1. BaSrTe2 (barium strontium telluride) (P4/mmm, #123): r2SCAN theoretical band gap 2.05 eV